Simulation summary

compound	case	method	remark	log10(r_net / s⁻¹) per site at 250 °C, competing reactions neglected	log10(r_net / s⁻¹) per site at 400 °C, competing reactions neglected	log10(r_net / s⁻¹) per site at 550 °C, competing reactions neglected
a-SiO2 slab with 4.1 surface OH per nm²	reaction O-H* + MoCl5 → O-MoCl4* + HCl at a full inhibitor layer of dichlorodimethylsilane (bound by SiMe2Cl2 + H* → SiC2H6Cl* + HCl; 2.8 per nm²), less one molecule per cell,, surface cell area 1.45 nm², p = 10 Pa	transition-state theory on optB88-vdW//r2SCAN+rVV10	not checked against measurements; one patch of a glass that a learned potential made; the slab has a lower form; with estimated vibrations	-1.6	-1.5	-1.4